[r2SCAN] AlHf3N in Cmcm, isolated Bi solute atom (remark: it replaces Al): dissolution energy at saturation = 0.32 eV, solute misfit volume = 6.8 Å³ per solute atom
[r2SCAN with HSE06 band edges] rutile TiO2 in P4_2/mnm, substitutional H impurity at the O site (remark: further charges may be stable): ZPL for capture of a valence-band hole (initial charge state 0) = 3.20 eV, structural relaxation energy after a defect of charge 0 captures a hole = 0.60 eV, mean phonon energy of the q → q + 1 hole-capture transition with q = 0 = 83 meV, HR factor S, lower limit (h⁺ capture, charge state 0) = 7.2, classical barrier for nonradiative hole capture in charge state 0 = 2.80 eV, PL peak position for radiative hole capture by the 0 charge state = 2.60 eV